Simulation summary

r2SCAN+U gives Ba2Cu2RhO6 [C2/m] a field gradient Vzz (Ba) of -2.69 ×10²¹ V/m², a field gradient's asymmetry (Ba) of 0.47, a quadrupole coupling size (Ba) of 15.3 MHz, a highest NQR line (Ba) of 7.95 MHz, a field gradient Vzz (Cu) of 3.90 ×10²¹ V/m² and a field gradient's asymmetry (Cu) of 0.85.

r²SCAN predicts that Y3PtAu2In3 [P-62m] has a states at the Fermi level of 0.42 per eV per atom.

r²SCAN gives Sc5TiRh6 [Cmmm] a colour CIELAB (L*) of 71, a colour CIELAB (a*) of 6, a colour CIELAB (b*) of 10 and a colour CIELAB (C*) of 11.

r²SCAN predicts that V3Pd2Pt3 [Immm] has a log moment slope with log volume of 2.26 and a hydrostatic bulk modulus of 197 GPa.

r²SCAN gives Sc2IrGa2 [P4/mbm] an electrons per atom (filled shells, Ga 4p) of 2.5 and a band centre from the Fermi level (filled shells, Ga 4p) of -2.51 eV.

r2SCAN+U predicts that NiPO4 [Pna21] has a mean Bader basin volume (Ni) of 9.6 Å³, a mean Bader basin volume (P) of 2.8 Å³ and a mean Bader basin volume (O) of 17.6 Å³.

r²SCAN predicts that ZrNb4 [C2/m] has an elastic constant (C11) of 183 GPa, an elastic constant (C12) of 138 GPa, an elastic constant (C13) of 131 GPa, an elastic constant (C22) of 183 GPa, an elastic constant (C23) of 130 GPa and an elastic constant (C33) of 173 GPa.

r²SCAN gives PdZn11In [C2/m] a width of hyperbolic range of 0.00 eV and a mean interband ε2 from 800 to 2500 nm of 73.

r²SCAN predicts that SrCa3(CO3)4 [R32] has an electron mass (in the ab plane) of 1.2 m_e and an electron mass (along c) of 3.2 m_e.

r²SCAN predicts that Ba2V2TeO10 [Pbca] has a hole mass (along a) of 5.7 m_e, a hole mass (along c) of 7.9 m_e and a hole mass (along b) of 24 m_e.

r2SCAN+rVV10 predicts that K3Bi2ScSe6 [C2/m] has a field gradient Vzz (Bi) of -1.93 ×10²¹ V/m², a field gradient's asymmetry (Bi) of 0.02, a quadrupole coupling size (Bi) of 19.7 MHz, a highest NQR line (Bi) of 3.29 MHz, a field gradient Vzz (Sc) of 0.44 ×10²¹ V/m² and a field gradient's asymmetry (Sc) of 0.33.

r²SCAN predicts that MgHf2Zr3N6 [C2/m] has an elastic constant (C46) of 24.6 GPa.

r²SCAN gives KHSeO3 [P-1] an elastic constant (C44) of 14.6 GPa, an elastic constant (C55) of 17.6 GPa, an elastic constant (C66) of 16.0 GPa, an elastic constant (C14) of 1.2 GPa, an elastic constant (C15) of 0.8 GPa and an elastic constant (C16) of 2.6 GPa.

r²SCAN predicts that CaLa2Cu2 [P4/mbm] has a colour CIELAB (L*) of 80, a colour CIELAB (a*) of -1, a colour CIELAB (b*) of 10 and a colour CIELAB (C*) of 10.

r²SCAN gives Ti4AuC2P [P-6m2] a resistivity times mean free path along worst axis of 40.0 ×10⁻¹⁶ Ω m².

r²SCAN predicts that TaNb2In [Cmmm] has a reflectance (450 nm) of 56 %, a reflectance (550 nm) of 54 %, a reflectance (633 nm) of 54 % and a reflectance (650 nm) of 55 %.